InCu6O8 in I4/mmm, No. 139, nitrogen incorporated on the oxygen sublattice, 1 out of 16 by HSE06 -> substitution energy 3.23 eV
Cu2GeSe3 in Cmc21, No. 36, (100) surface, t_film = 17.5 Å by MS-PBEl -> ionisation energy 4.65 eV
Cd2ZnS3 in P63mc, (10-10) surface, 10.4 Å film by LDA (remark: doubtful: it includes the strain energy of another functional's geometry) -> γ_surf 0.45 J m⁻²
wurtzite-derived MgGeN2, beryllium incorporated on the germanium sublattice, 1 out of 8 by PBEsol -> total spin moment ms of the cell 1.998 Bohr magnetons, highest spin magnetic moment among all atomic sites 0.305 Bohr magnetons
L12 SnNi3, tungsten incorporated on the tin sublattice, 1 out of 8 by r2SCAN+rVV10 (remark: doubtful) -> substitution energy 0.23 eV
Pd4Mo4WV7 in I4mm, No. 107 by r2SCAN+SOC (remark: doubtful: it includes the strain energy of another functional's geometry) -> heat of formation -0.18 eV atom⁻¹
GaCdZn2Rh8Sc4 in I4/mmm, No. 139 by PBEsol -> mean atomic volume 14.9 A^3/atom
Ga2In3PSb4 in Imm2, No. 44, tin incorporated on the antimony sublattice (site 1 of 4), 1 out of 12 by PET-OMat-S (machine-learned potential) -> substitution energy 0.51 eV
Zr3O in P6322, No. 182 by r2SCAN+SOC -> electronic density of states near the Fermi level (within about 0.4 eV) 0.631 states/eV per atom
InCu3Se4 in I-42m, No. 121, (100) surface, t_film = 8.4 Å by HISS -> theoretical band gap 0.00 eV
MoWS2Te2 in Pm, No. 6 by LDA -> theoretical minimum vertical band gap 0.986 eV
FeTa5 in P4/mmm, No. 123 by EAM (force field) (remark: without LO-TO splitting) -> maximum zone-center phonon frequency (no LO-TO splitting) 198 cm-1